DFT results

With PBEsol, we obtain for a neutral vanadium-on-W antisite defect (site 3 of 3) in V₂W₃CN₄ (space group No. 156) (40-atom supercell, elemental reference states) a defect formation energy of -2.57 eV.

Calculations on a (100)-oriented surface of In₂AlPSb₂ (space group No. 119) (film 8.8 angstroms in thickness) with HSE06 yield a calculated lowest direct bandgap of 1.403 eV.

Calculations on Ba₂TaS₂Se₂ (space group No. 139) with r2SCAN yield an electronic DOS in a window of about ±0.4 eV centered on the Fermi energy of 0.371 states/eV per atom.

With r2SCAN+SOC, we obtain for a neutral Hᵢ center in BaHfSe₃ (space group No. 63) (30-atom supercell, elemental reference states) (remark: doubtful: it includes the strain energy of another functional's geometry) a defect formation energy of 1.05 eV.

Calculations on a neutral Mg-on-Ag antisite (site 1 of 3) in Sr2MgAg4Ga3 (space group P-4m2) (30-atom cell) with r2SCAN+D3(BJ)-ATM yield an electronic DOS in a window of about ±0.4 eV centered on the Fermi energy of 0.486 states/eV per atom.

With v2-sregTM, we obtain for La₂AuAl₇ (space group No. 21) an electronic DOS in a window of about ±0.4 eV centered on the Fermi energy of 0.349 states/eV per atom.

Calculations on a neutral V_Mn center in YMnGe (space group No. 62) (24-atom supercell, elemental reference states) with HSE06 (remark: doubtful: it includes the strain energy of another functional's geometry) yield a defect formation energy of 0.86 eV.

With BLYP, we obtain for K₂N₂F (space group No. 12) a calculated VBM–CBM gap of 0.00 eV.

With MACE-MPA-0 (machine-learned potential), we obtain for a Nb_Ta center (next to 12 Co, 1 Ta and 3 W) in Ta₃WCo₈ (space group No. 156) (1-in-9 replacement) a substitution energy of 0.21 eV.

Calculations on a (11-20)-oriented surface of Sc₂N (space group No. 166) (film 4.8 angstroms in thickness) with PBEsol yield an electronic DOS in a window of about ±0.2 eV centered on the Fermi energy of 1.246 states/eV per atom.

Calculations on a (010)-oriented surface of BeZnTe₂ (space group No. 8) (film 6.2 angstroms in thickness) with r2SCAN yield a calculated lowest direct bandgap of 2.022 eV.

Calculations on a neutral Ca vacancy in Ca2Cu4Zn3Al (space group P-4m2) (30-atom cell) with HSE06 yield an electronic DOS in a window of about ±0.4 eV centered on the Fermi energy of 0.350 states/eV per atom.

Calculations on a (100)-oriented surface of V₄WRu (space group No. 65) (film 10.5 angstroms in thickness) with r2SCAN+SOC yield a surface energy γ of 3.10 J/m2.

With SCAN+rVV10, we obtain for a (0001)-oriented surface of Mo₃InS₃ (space group No. 176) (film 8.8 angstroms in thickness) (remark: doubtful: it includes the strain energy of another functional's geometry) a surface energy γ of 1.13 J/m2.

Calculations on a P_N center (next to 2 Si and 2 Sn) in Sn₃GeSi₂N₈ (space group No. 160) (1-in-16 replacement) with OFR2 (remark: doubtful: it includes the strain energy of another functional's geometry) yield a substitution energy of 2.59 eV.

Calculations on an Al_Zn center (4-fold site) in Sr₂Pt₄Zn₃Ga (space group No. 21) (1-in-9 replacement) with r2SCAN+SOC (remark: doubtful: it includes the strain energy of another functional's geometry) yield a substitution energy of -0.76 eV.

With HSE06, we obtain for a neutral Hᵢ center in Sc₄Pt₂AuAg (space group No. 166) (supercell size: 32 atoms) an electronic DOS in a window of about ±0.4 eV centered on the Fermi energy of 0.482 states/eV per atom.

With HSE06, we obtain for a (001) thin film of CsLiPbSe₂ (roughly 10 angstroms thick, using the ordered phase's crystallographic axes) a calculated VBM–CBM gap of 2.16 eV.

With LDA, we obtain for a two-dimensional structure of ordered Hf₀.₇₅Ti₀.₂₅Bi (space group No. 59) (1-layer) a work function φ of 4.57 eV.

With r2SCAN, we obtain for a Co_V center in bcc V (6.25% Co doping) an electronic DOS in a window of about ±0.4 eV centered on the Fermi energy of 1.384 states/eV per atom.

With HSEsol, we obtain for a neutral V_Fe center in La₃Fe₂Cu₂Si₄ (space group No. 71) (supercell size: 33 atoms) an electronic DOS in a window of about ±0.4 eV centered on the Fermi energy of 0.506 states/eV per atom.

Calculations on Hg₃TeSe₂ (space group No. 6) with PBEsol yield an energy of mixing ΔE_mix (reference states: HgSe and HgTe, both in space group R3m) of 10.41 meV per atom.

Calculations on MgLa2Cu4Si3 (space group P-4m2) with HSE06 yield an electronic DOS in a window of about ±0.4 eV centered on the Fermi energy of 0.345 states/eV per atom.

Calculations on Sn₄Cd₂Te₅S (space group No. 65) with HSE06 yield a cell volume per atom of 30.1 Å^3/atom.